Calculated properties

We ran r2SCAN+rVV10, from the optical spectrum on InNi2Nd2 [P4/mbm] and found that its Drude plasma frequency is 3.66 eV.
We ran r2SCAN, from the optical spectrum on Be2Zr3B4 [C2/m] and found that its Drude plasma frequency is 4.93 eV.
We ran r2SCAN, from the optical spectrum on Ti4AsN3 [P63/mmc] and found that its Drude plasma frequency is 2.80 eV.
We ran r2SCAN, from the optical spectrum on La3B2N4 [Immm] and found that its Drude plasma frequency is 2.46 eV.
We ran r2SCAN, from the optical spectrum on CdTi2C MAX phase and found that its Drude plasma frequency is 4.18 eV.
We ran r2SCAN, from the optical spectrum on Ga2Mn6C [P4/mmm] and found that its Drude plasma frequency is 3.45 eV.
We ran r2SCAN+rVV10, from the optical spectrum on HgPbS [Cmme] and found that its Drude plasma frequency is 3.29 eV.
When Fe3ZrGe2 [P63/mmc] is calculated with r2SCAN, from the optical spectrum, the Drude plasma frequency is 3.36 eV.